Q: What does r²SCAN give for an ordered alloy with Mo on 1 of 16 Ru sites in Ru (space group P63/mmc) (neutral Ru15Mo cell of symmetry P-6m2) (remark: good to about 1 Å³)?
A: The volume change per Mo atom relative to the pure host is 1.9 Å3.